Simulation summary

With vdW-DF2, we obtain for monoclinic Mo2SeTe3 (P21/m, no. 11) a density of states within about 0.4 eV of the Fermi level of 0.366 states/eV per atom.
With HSE06@PBE, we obtain for a 2D sheet of molybdenum(IV) sulfide (MoS2) a calculated band gap of 2.19 eV.
In the lab, Sn3N4 (γ, spinel, Fd-3m) shows a shear modulus of 64 GPa (nanoindentation). Calculations on β-tin(IV) nitride with GGA-PBE (remark: doubtful) yield a shear modulus (Hill average) of 33.24 GPa, a Young's modulus (Hill average) of 90.21 GPa, an elastic constant C11 of 137.6 GPa, an elastic constant C12 of 94.96 GPa, an elastic constant C13 of 62.81 GPa and an elastic constant C33 of 239.4 GPa.
With r²SCAN, we obtain for Ti3Co2NiGeSi2 (Pm) a calculated band gap of 0.00 eV.